First-principles data

LDA gives the ordered GaP₀.₂As₀.₈ (112̄0) surface (R3m) (7.9 Å film) (remark: doubtful: it includes the strain energy of another functional's geometry) a surface energy of 0.82 J/m2. LDA predicts that Ga incorporated on the C sublattice in C₂Cs₂Pd (P3̄m1) (1 in 12) has a substitution energy of 2.64 eV.